Q: What does r²SCAN+rVV10 shifted to the HSE06 gap give for MgHgTe2 [C2/c]?
A: The theoretical absorption threshold measured from the band-gap energy is 0.32 eV, the threshold energy for direct absorption of 10 per micrometer is 2.49 eV, the α_direct at λ = 589 nm is 0.00 per μm and the theoretical maximum power conversion efficiency of a 0.5 μm thick solar cell from direct absorption is 14.7 %.